DFT (LDA) gives ScPt2Ga (Cmcm) (remark: doubtful: it includes the strain energy of another functional's geometry) a formation energy of -1.04 eV per atom.
r²SCAN+D3(BJ)-ATM gives BaCuSO (Pmmm) a formation energy of -1.34 eV per atom.